Calculated properties

## SiGe (Pm), +2% biaxial strain in the (001) plane, other dimensions held
GGA-PBE results
average in-plane stress (tensile positive): 3.547 GPa

## SnSi2CGe2 (I-4m2), biaxially strained by -1.6% in the (001) plane
GGA-PBEsol results
average in-plane stress (tensile positive): -1.634 GPa

## HfZr3O8 (Pmm2), biaxially strained by +3% in the (001) plane
GGA-PBE results
average in-plane stress (tensile positive): 14.77 GPa

## Li2ZrMoO4 (P-6m2), +3% (0001) biaxial strain, out-of-plane dimension fixed
GGA-PBEsol results
remark: doubtful
average in-plane stress (tensile positive): 9.936 GPa

## NaSb3O9 (P6/mmm), -2% biaxial strain in the (0001) plane
GGA-PBE results
average in-plane stress (tensile positive): -7.785 GPa

## Lu2AsPO8 (I-4m2), +1.6% (100) biaxial strain, out-of-plane dimension fixed
GGA-PBEsol results
average in-plane stress (tensile positive): 6.247 GPa

## W3MoS4Te4 (P3m1), biaxially strained by -2% in the (0001) plane
rev-vdW-DF2 results
average in-plane stress (tensile positive): -4.649 GPa

## R-niobium(V) oxide (C2/m), +2% (001) biaxial strain, out-of-plane dimension fixed
GGA-PBE results
average in-plane stress (tensile positive): 7.777 GPa

## Sn2Ge5Si (P3m1), -2.4% biaxial strain in the (0001) plane
GGA-PBEsol results
average in-plane stress (tensile positive): -3.649 GPa

## Cu3CoNi2P3 (Amm2), -1.5% (010) biaxial strain, out-of-plane dimension fixed
GGA-PBE results
remark: doubtful
average in-plane stress (tensile positive): -5.933 GPa

## CdZnO2 (Cm), biaxially strained by -4.5% in the (001) plane
r2SCAN meta-GGA results
average in-plane stress (tensile positive): -5.969 GPa

## MgCu2TiO4 (C2/m), +3% (100) biaxial strain, out-of-plane dimension fixed
GGA-PBE results
average in-plane stress (tensile positive): 6.417 GPa